{"compound": "Pb4AsSbBr2", "space_group": "P2/m", "method": "PET-OMat-S (machine-learned potential)", "min. optical phonon freq. at Γ (imag. as negative) [cm^-1]": 20.43}
{"compound": "AsOF", "space_group": "P21", "method": "HISS", "calculated Eg (direct) [eV]": 6.197, "reciprocal of the direction-averaged inverse hole effective mass [m_0]": 1.625}